crystal  symmetry  system  method  ionization potential [eV]
monoclinic barium calcium tungstate (Ba<sub>2</sub>CaWO<sub>6</sub>)  C2/m  (010) face, 11.8 Å film  WC  4.82
tetragonal Br1 K3 O1(100) slab  P4/mbm  14.5 Å film  DFT (LDA)  2.05